According to RPBE, Si on the Ru sublattice at the Σ9 (221)[1-10] symmetric tilt GB of CsCl-ordered RuAl (one segregated atom for every 0.80 nm² of boundary) (remark: not checked against measurements) has a segregation energy from a substitutional site in bulk RuAl (negative if bound) (most stable site) of -1.44 eV.